Calculated properties

[MACE-MPA-0 (machine-learned potential)] Sr2Pt3AuGa4 (P-4m2, No. 115), +2% isotropic strain within the (001) plane: strain-induced change in total energy = 2.660 meV per atom, average in-plane stress (tensile positive) = 1.040 GPa
[GGA-PBEsol] Ru4Rh3Co (Pm), +1.6% biaxial strain in the (001) plane, other dimensions held (remark: doubtful): strain-induced change in total energy = 14.04 meV per atom
[SevenNet-l3i5 (machine-learned potential)] Co4N (Pm-3m), -1% uniaxial strain along [001]: strain-induced change in total energy = 0.427 meV per atom, applied uniaxial stress (σ > 0 for tension) = -1.327 GPa
[PET-OMat-S (machine-learned potential)] Ta11Cr (Cmmm, No. 65), +1.6% isotropic strain within the (100) plane: strain-induced change in total energy = 4.355 meV per atom, average in-plane stress (tensile positive) = 2.526 GPa
[PET-OMat-S (machine-learned potential)] Ru4IrCo (P3m1), -0.8% uniaxial strain along [11-20]: strain-induced change in total energy = 1.120 meV per atom, applied uniaxial stress (σ > 0 for tension) = -3.455 GPa
[Stillinger-Weber (force field)] Zn3CdHgSeTe4 (Pm), +3% uniaxial strain along [010], other dimensions held: strain-induced change in total energy = 6.599 meV per atom, applied uniaxial stress (σ > 0 for tension) = 2.427 GPa
[MACE-MPA-0 (machine-learned potential)] KBa2BiO5 (Immm, No. 71), -0.5% isotropic strain within the (010) plane: strain-induced change in total energy = 0.456 meV per atom, average in-plane stress (tensile positive) = -0.739 GPa
[r²SCAN] V2CoIrSi2 (P-4m2, No. 115), under uniaxial strain of -1% in the [110] direction: strain-induced change in total energy = 1.000 meV per atom, applied uniaxial stress (σ > 0 for tension) = -2.206 GPa
[GGA-PBEsol] SrCu4Sn2 (I4/mcm), +1.2% biaxial strain in the (001) plane (remark: doubtful): strain-induced change in total energy = 2.204 meV per atom
[r²SCAN] Pb2Hf7O16 (R-3), +3.6% shear strain between [1-100] and [0001]: strain-induced change in total energy = 5.030 meV per atom, shear stress = 3.558 GPa
[GGA-PBEsol] alpha-boron oxide, under uniaxial strain of -3% in the [0001] direction: strain-induced change in total energy = 2.031 meV per atom, applied uniaxial stress (σ > 0 for tension) = -1.871 GPa
[PET-OMat-S (machine-learned potential)] Ca2MgPt4Ge3 (P-4m2), -2% biaxial strain in the (110) plane: strain-induced change in total energy = 1.781 meV per atom, average in-plane stress (tensile positive) = -0.789 GPa